* chalcopyrite ZnGeSb2, (101) surface: r2SCAN+D4 surface energy per unit area 0.7 J/m2
* Gd3TiO6 [Ia-3]: r2SCAN+U mean atomic volume 14 Å³/atom
* Cd2BeTe3 [Cc]: r2SCAN+rVV10 formation energy -0.5 eV per atom
* MoNi2ZnP3 [R3m]: r2SCAN+rVV10 mean atomic volume 13 Å³/atom